| Compound | Case | Theory | Mean Bader net atomic charge on germanium [e] | Mean Bader net atomic charge on zirconium [e] | Mean Bader net atomic charge on oxygen [e] |
|---|---|---|---|---|---|
| Ge-doped tetragonal ZrO2 (P42/nmc) with 6.25% of the cation sites substituted | epitaxial constraint: polar phase (001), biaxial strain -3%, orientation of lowest energy for this phase, 1 SQS, Zr30Ge2O64 | r²SCAN+rVV10 | 2.51 | 2.69 | -1.34 |